PtPd₉Sb₂ in P4/mmm, tetragonal by r2SCAN => mean Bader basin volume (Pd) 15.4 Å³, mean Bader basin volume (Pt) 17.6 Å³, mean Bader basin volume (Sb) 16.8 Å³
HgNa₃K₃F₈ in R3̄m, rhombohedral by HSE06 => calculated least direct gap 5.13 eV, calculated band gap with spin-orbit coupling 5.03 eV, calculated least direct gap with spin-orbit coupling 5.03 eV
SnGa₁₂Mg₃ in P4/mmm, tetragonal by r2SCAN => width of hyperbolic range 0.00 eV, mean interband ε2 from 800 to 2500 nm 107
Rb2TlVCl6 in P21/m by r²SCAN+U+rVV10 => formation energy -1.75 eV/atom
chromium(II) phosphate (Cr₃(PO₄)₂) in P1̄, triclinic by r²SCAN+U => mean Bader charge (Cr) 1.52 e, mean Bader charge (P) 3.88 e, mean Bader charge (O) -1.54 e
Ga₃Zn₂Sc₂ in Cmcm, orthorhombic by r2SCAN => colour CIELAB (L*) 80, colour CIELAB (a*) -1, colour CIELAB (b*) 3, colour CIELAB (C*) 3
LaY3Ti4O12 in Pm by r²SCAN+U => electrons per atom (filled shells, La 5d) 1.2, band centre from the valence band top (filled shells, La 5d) -5.43 eV, electrons per atom (filled shells, La 4f) 0.3, band centre from the valence band top (filled shells, La 4f) -4.17 eV, electrons per atom (filled shells, Y 4d) 1.2, band centre from the valence band top (filled shells, Y 4d) -5.44 eV
RbHgAsCl6 in P312 by r²SCAN+rVV10 => electron effective mass 1.20 m_e
Zn₇Cu₅Sc in Imm2, orthorhombic by r2SCAN => colour CIELAB (L*) 85, colour CIELAB (a*) 2, colour CIELAB (b*) 14, colour CIELAB (C*) 14
NpAg₂Rb₂Se₄ in C2/m, monoclinic by r²SCAN+rVV10 => electron mass (along b) 4.7 m_e, electron mass (at 5° from the normal to the bc plane) 5.4 m_e, electron mass (at 5° from c) 16 m_e
YbRb₃F₆ in P2₁/c, monoclinic by r2SCAN => electron density of states mass 29 m_e, effective density of conduction states at 300 K 4e+21 per cm³, distance to the next conduction band of its spin 0.00 eV, distance to the conduction bottom of the other spin 3.69 eV, hole density of states mass 37 m_e, effective density of valence states at 300 K 5.7e+21 per cm³
Sr2SeO5 in I4mm by r²SCAN shifted to the HSE06 gap => onset of direct absorption at 1 per μm 4.79 eV, calculated onset above band gap 0.97 eV, onset of direct absorption at 10 per μm 5.61 eV, direct absorption at 589 nm 0.00 per μm, efficiency of an ideal solar cell 0.5 μm thick by direct absorption 0.0 %